crystal, symmetry, case, method, remark, result
interfacial Cl replacing Al in the CSL-matched Al3Sc(111)/AlN(000-1) interface with N-terminated wurtzite AlN, -, "one solute atom per 1.16 nm², matched at 4:13 surface cells, rotated by 13.9°, AlN strained by 3.2% and 3.2%", PBEsol, "the same calculation in r2SCAN missed its lab check; an idealized interface, with no sites tried inside the AlN; the conductor would break within itself first; the fracture surfaces are metastable; includes a transfer of charge that parted faces wouldn't have", Rice-Wang change in the work of separation per solute atom (negative if embrittling) (solute on the AlN fracture surface) -0.59 eV
monoclinic zirconia, P21/c, "Y_Zr-V_O pair, charge +1, on the O site with 3 Zr at 2.05 to 2.16 Å, atom: Zr with 6 O at 2.04 to 2.16 Å, 2.3 Å from the defect", HSE06 ΔSCF on r2SCAN geometries, "such values missed their lab check, which had only other elements", core-level Zr 3d binding-energy shift (relative to the perfect crystal) 0.38 eV
wet-etch reaction in which liquid water breaks the Ge-Ge bond of germanium modeled as a Ge(GeH3)(OH)F-GeH3 cluster, -, "3 further explicit waters, in pure water, associative path", r2SCAN-D4/SMD//B3LYP-D4, "this method missed its lab check; in ωB97M-V/SMD it lies below a neighboring minimum, so is no barrier from that side", "Gibbs energy of the first transition state relative to the separated reactants (Ge-O forms and 2 H transfers, 25 °C) 50.3 kJ/mol; Gibbs energy of the third transition state relative to the separated reactants (H transfer, 25 °C) 112.7 kJ/mol"
the aqueous cleavage of the Ge-O bond of Ge(OH)-OGeOH (a cluster model of GeO) by HCl, -, "3 further explicit waters, etchant at 1 mol/L, its parts already together, a second alternative to the lowest path found, associative path", ωB97M-V/C-PCM//B3LYP-D4, "this method missed its lab check; rough, as a constrained structure stands in for a saddle", Gibbs energy barrier at 25 °C (largest rise from the reactants or any minimum reached first) 37.9 kJ/mol
Al3Ru2, I4/mmm, "vacancy-assisted iron migration, on Al's site, paired with a vacancy of Al", r2SCAN, not checked against measurements, solute-vacancy binding energy (positive if they attract) 0.07 eV
"Y-doped InGaZnO4 (R3m, 11.1% of In sites substituted, 1.4×10²¹ cm⁻³)", -, "crystal with Ga and Zn in separate layers, periodic array of neutral dopants, at the undoped r2SCAN lattice, no spin-orbit coupling", r2SCAN, not checked against measurements, "dopant scattering potential for electrons (rms matrix element times cell volume, between states 0.73 Å⁻¹ apart and 1.51 eV from the band edge) 26 eV Å³"
CH3OH(a) → CH3O(a) + H(a) on the Mo(321) surface with a preadsorbed chlorine density of 7.2 atoms/nm², -, 1.11 nm² cell, rev-vdW-DF2, not checked against measurements, reaction energy (each species adsorbed separately) -1.22 eV
free-standing 2H-WSe2 monolayer with an adsorbed Te atom, -, -, HSE06, such values missed their lab check, transition level above valence band (0/-1) 2.15 eV; transition level below conduction band (0/-1) -0.07 eV; transition level relative to the vacuum level (0/-1) -3.33 eV
Ta5N6, P63/mcm, Mo_i, PBEsol on r2SCAN geometries, not checked against measurements, solution energy (against bulk Mo) 2.45 eV
InAlP2 in the P-4m2 structure with 12.5% C occupancy of the Al sublattice (1.4×10²¹ cm⁻³), -, "ordered alloy, periodic array of neutral dopants, at the undoped r2SCAN lattice, a competing form, site symmetry -42m", r2SCAN, not checked against measurements, energy relative to the preferred form with site symmetry m 0.15 eV; mean nearest-neighbor distance of C 2.044 Å; displacement of C from the lattice site 0.00 Å; magnetic moment per dopant 0.87 μB
2×1-reconstructed Si(100) slab with both atoms of every dimer singly Cl-terminated, -, "reacted Hf(MeCp)2Me(OMe) (split into C13H17ClHfO (with Cl from the slab, with no bond to the surface) and CH3 (on Si)), coverage 0.42 per nm²", r2SCAN on r2SCAN+rVV10 geometries, other products may be lower, shift of the vacuum level by the adsorbate (relative to the adsorbate-free surface) -0.34 eV
amorphous indium gallium oxide with an atomic In:Ga ratio of 3:1, -, "In atom (bonded to 5 O at 2.11 to 2.38 Å), defect-free, quenched sample 7", r2SCAN, "such values missed their lab check, which had only other elements; a learned potential made the glass; the sign means little, as η is near 1", quadrupole coupling C_Q of ¹¹⁵In 160 MHz; field-gradient asymmetry η 0.94
monoclinic HfO2, P21/c, "Cd on Hf's site, charge -1, spin 1/2, about C1 symmetry, nucleus: O with 2 Hf at 2.08 to 2.13 Å, 1 O at 2.39 Å and 1 Cd at 2.46 Å, with the most spin", HSE06, this charge is never the stable one, net p spin on the atom (in its PAW sphere) 0.592 electrons
amorphous Ga-Zn oxide (Ga:Zn = 1:2), -, "O atom (bonded to 3 Ga; 2.98 Å from the defect) at an O vacancy (charge +2; the missing O was bonded to 1 Ga and 3 Zn; nearest metals Zn at 2.3 Å, Zn at 2.4 Å, Zn at 2.7 Å, Ga at 3.0 Å and Ga at 3.5 Å)", HSE06 on r2SCAN geometries, such values missed their lab check; a learned potential made the glass, quadrupole coupling C_Q of ¹⁷O 5.32 MHz
indium gallium zinc oxide, R3m, "K_In, ordered model, charge -2, no free-carrier scattering, 1e20 defects/cm³", PBEsol (partly with r2SCAN force constants) + T-matrix and Boltzmann transport, "the same calculation in r2SCAN missed its lab check on dopants that give free carriers; the real, disordered material conducts heat much less well", mean phonon-defect scattering rate from the mass change alone (0.5 THz) 0.0074 ns⁻¹; mean phonon-defect scattering rate from the mass change alone (1 THz) 0.11 ns⁻¹; mean phonon-defect scattering rate from the mass change alone (1.5 THz) 0.55 ns⁻¹; mean phonon-defect scattering rate from the mass change alone (2 THz) 1.2 ns⁻¹; mean phonon-defect scattering rate from the mass change alone (3 THz) 10 ns⁻¹; mean phonon-defect scattering rate from the mass change alone (4 THz) 21 ns⁻¹
amorphous 1:2:1 indium-gallium-zinc oxide, -, "O atom (bonded to 2 Ga and 1 Zn at 1.83 to 1.99 Å), defect-free, quenched sample 6", HSE06 on r2SCAN geometries, such values missed their lab check; a learned potential made the glass, quadrupole coupling C_Q of ¹⁷O -4.95 MHz